Computed values

Ni at the Si position in 4H-SiC (Si_h site, net magnetic moment 1 μB when the charge is +1 and 2 μB when it is 0) was studied in DD-r²SCAN, where its mass-weighted displacement ΔQ between the charge states (+1/0) equals 0.73 amu^½ Å and its largest displacement of an atom between the charge states (+1/0) equals 0.06 Å.
Within HSE06, Os at the Hf position in baddeleyite-type HfO2 (overall spin moment 1 μB when the defect charge is -3, 0 μB when it is -4, metastable arrangement when it is -3) (remark: one charge is never the lowest (negative U)) is found to have a mass-weighted displacement ΔQ between the charge states (-3/-4) of 2.28 amu^½ Å and a largest displacement of an atom between the charge states (-3/-4) of 0.14 Å.
Within DD-r²SCAN, Sb at the N position in beta-Si3N4 (3-fold Si-coordinated N site, mean distance 1.74 Å, total magnetic moment 1 μB for q = +3 and 0 μB for q = +2, metastable configuration for q = +2) (remark: it has rearranged away from the named sites) is found to have a mass-weighted displacement ΔQ between the charge states (+3/+2) of 2.00 amu^½ Å and a largest displacement of an atom between the charge states (+3/+2) of 0.15 Å.
Within DD-r²SCAN, interstitial Ge in diamond cubic Si (space group Fd-3m) (net spin 0 μB at charge +2 and 1 μB at charge +1) (remark: one charge is never the lowest (negative U)) is found to have a mass-weighted displacement ΔQ between the charge states (+2/+1) of 3.52 amu^½ Å and a largest displacement of an atom between the charge states (+2/+1) of 0.38 Å.
Pt at the Si position in α-quartz SiO2 (space group P3_221) (μ_tot(q = 0) = 2 μB, μ_tot(q = -1) = 1 μB) was studied in DD-r²SCAN, where its mass-weighted displacement ΔQ between the charge states (0/-1) equals 3.68 amu^½ Å and its largest displacement of an atom between the charge states (0/-1) equals 0.48 Å.